DFT results

Task: estimate the r2SCAN+rVV10 result for a surface W atom (bonded to 10 W, and to 2 C of the adsorbate; 0.2 Å above the adsorbate-free surface's top heavy atom) beside the adsorbed product of the step Ru(dmbd)(CO)3 → Ru(dmbd)(CO)2* + CO* (dmbd = 2,3-dimethylbutadiene) on uncovered (110) face of tungsten (coverage 0.88 per nm²) (remark: the product may have lower forms).
Answer: W-W bond length (min) 2.74 Å, longest W–W bond length 3.24 Å, min. W-C bond length (C in adsorbate) 2.17 Å and W-C bond length to adsorbate (max) 2.44 Å